tetragonal Pt5AgSi in P4/mmm (r2SCAN-relaxed structure) was studied in HSE06, where its ρ₀λ product along a (constant mean free path approximation) equals 8.95 ×10⁻¹⁶ Ω m², its ρλ along the c axis at constant λ equals 8.49 ×10⁻¹⁶ Ω m² and its ρ×λ figure of merit (constant mean free path, from the isotropic average of the conductivity tensor) equals 8.79 ×10⁻¹⁶ Ω m². oxygen vacancy in amorphous InGaZnO4 (cooling rate 270 K/ps) (sample average) was studied in HISS (remark: a learned potential made the glass; not checked against measurements), where its long-range migration barrier from the lowest-energy site, charge state +2 equals 1.55 eV. Within HSE06, N on O's site in amorphous In-Ga-Zn oxide (In:Ga:Zn = 2:1:2) (at an O site originally bonded to Ga at 1.82 Å, In at 2.17 Å, In at 2.27 Å, In at 2.31 Å, Fermi level at the conduction band minimum, against ½N2 and ½O2) (remark: a learned potential made the glass; not checked against measurements, and a related check on crystals missed; one site in one model) is found to have a charged-state formation energy (q = +1) of 5.72 eV and a charged-state formation energy (q = -1) of 3.46 eV. Within detailed balance with unit sticking on rev-vdW-DF2, Hdmpd adsorbed on Ru(10-15) (Hdmpd: 2,4-dimethyl-1,3-pentadiene) (remark: this method missed its lab check on binding energies) is found to have a log10(k_des/s⁻¹) at 200 °C of -15.3, a log10(k_des/s⁻¹) at 300 °C of -9.4 and a log10(k_des/s⁻¹) at 400 °C of -5.2. a near-interface As dangling bond back-bonded to one Al, one Ga and one In in Al2O3/As-terminated In0.5Ga0.5As(001) (in In0.5Ga0.5As, 0.8 Å from the lower As-terminated In0.5Ga0.5As(001)/Al2O3 interface (no. 2)) was studied in HSE06 (remark: one site in one model; the defect moves or rebonds away from this site; this method failed its lab check on Si and SiC), where its (+1/-1) charge transition level above the VBM of In0.5Ga0.5As equals 0.44 eV. Within scalar-relativistic LDA, an isolated system of one neutral calcium atom and one neutral bromine atom (lowest state found, referenced to the free atoms) (remark: not checked against measurements) is found to have an energy relative to the separated atoms at R = 2 Å of -1.875 eV and an energy relative to the separated atoms at R = 2.2 Å of -3.653 eV. A complex of a missing oxygen atom and a missing oxygen atom in c-In2O3 (N↑ − N↓ equivalent to 1 μB at q = +3 and 0 μB at q = +2, higher-lying local minimum at q = +3) was studied in r2SCAN (remark: one charge is never the lowest (negative U); the pair isn't bound at some charges; such values missed their lab check), where its free-to-bound emission linewidth at 0 K (electron capture in charge state +3) equals 0.34 eV. Within LAK + Landauer transport, substitutional Ru on Al sites at the Σ27 (1 -4 1)/(-11 -4 5) asymmetric grain boundary (35.4°) of CsCl-type RuAl (7.06 antisites per square nanometer, most stable of the structures examined) (remark: the same calculation in r2SCAN missed its lab check on pure metals' clean boundaries; includes any change in the boundary's own structure; without spin, though a magnetic state lies lower) is found to have an impurity-induced excess boundary resistance (resistance × area) of 0.29 fΩ m².